## Ca-Sc-Zn compound Ca5ScZn6 (space group #65)
r²SCAN results
R at λ = 450 nm: 52 %
R at λ = 550 nm: 49 %
R at λ = 633 nm: 50 %
R at λ = 650 nm: 52 %

## sodium cadmium zirconium oxide (Na3Cd2ZrO6) (space group #12)
r²SCAN results
Cd magnetic moment: 0.05 Bohr magnetons

## scandium manganese carbide (Sc2Mn2C3) (space group #12)
r²SCAN results
E_form: -0.40 eV per atom

## strontium bismuth oxide (Sr10Bi4O3) (space group #139)
r²SCAN+rVV10 results
mean atomic volume: 29.0 A^3/atom

## TaMnAl2 (space group P4mm)
r²SCAN results
total magnetic moment per atom: 0.00 μB/atom

## nickel palladium boride (Ni2PdB) (space group #63)
r²SCAN results
colour parameter L*: 82
a*: -1
b* value: 9
C* (CIELAB color): 9

## Sr-Pd-Ag compound Sr3PdAg (space group #14)
r²SCAN results
number of 4d electrons per palladium atom in filled states: 9.7
occupied Pd 4d band center relative to the Fermi level: -2.65 eV
number of 4d electrons per silver atom in filled states: 9.9
occupied Ag 4d band center relative to the Fermi level: -5.15 eV

## La2NiGe (space group Pnma)
r²SCAN results
mean atomic volume: 25.3 A^3/atom

## La2Sc2Ge2H (space group I4/mmm)
r²SCAN results
E_form: -0.85 eV per atom

## Ag3SbTe3 (space group #148)
r²SCAN+rVV10 results
mean atomic volume: 27.1 A^3/atom

## TiSi2-type TiGe2
r²SCAN results
ε2^inter(0.5 eV): 34
ε2^inter(0.75 eV): 44
ε2^inter(1 eV): 29
ε2^inter(1.25 eV): 28
ε2^inter(1.5 eV): 27
ε2^inter(2 eV): 21

## Hf2Zr3TiN6 (space group C2/m)
r²SCAN results
free-carrier plasma frequency: 6.93 eV
rms Fermi velocity ⟨v_F²⟩^(1/2): 7.85 ×10⁵ m/s
ρ0 × λ: 8.40 ×10⁻¹⁶ Ω m²
minimum plasma energy ħω_p: 6.84 eV
maximum plasma frequency: 7.09 eV
resistivity scaling figure of merit ρλ for the best axis: 7.94 ×10⁻¹⁶ Ω m²